Computed values

Task: estimate the DFT-r2SCAN result for Zr6CO2 in P-31m.
Answer: density 6.71 g/cm³, energy above competing phases 71 meV/atom, cohesive energy 6.79 eV/atom and states at Fermi level 0.82 per eV per atom

Task: estimate the DFT-r2SCAN result for indium zirconium nitride (In₃Zr₉N₁₀) in R3̄m.
Answer: density 7.00 g/cm³, energy above competing phases 33 meV/atom, cohesive energy 6.44 eV/atom and states at Fermi level 0.20 per eV per atom